With phonons alone in r2SCAN, at 300 K, we obtain for ThSe (No. 129) an electron mean free path at 300 K of 7.4 nm.